| Formula | Symmetry | Functional | Remark | Result |
|---|---|---|---|---|
| rhombohedral Zn₄Se₃S | R3m, No. 160 | DFT (r2SCAN) | signs depend on the cell's orientation | second-harmonic coefficient (d33) 22.5 pm/V; second-harmonic coefficient (d22) 15.4 pm/V; second-harmonic coefficient (d31) -10.4 pm/V |
| trigonal K₂Ga₂O(BO₃)₂ | P321, No. 150 | DFT (r2SCAN) | signs depend on the cell's orientation | second-harmonic coefficient (d11) -0.55 pm/V |
| orthorhombic YAl₂N₃ | Cmc2₁, No. 36 | DFT (r2SCAN) | signs depend on the cell's orientation | second-harmonic coefficient (d33) -3.50 pm/V; second-harmonic coefficient (d31) 2.92 pm/V; second-harmonic coefficient (d32) 2.43 pm/V |
| GeAs4S8 | F-43m | DFT (r2SCAN) | signs depend on the cell's orientation | second-harmonic coefficient (d14) -18.9 pm/V |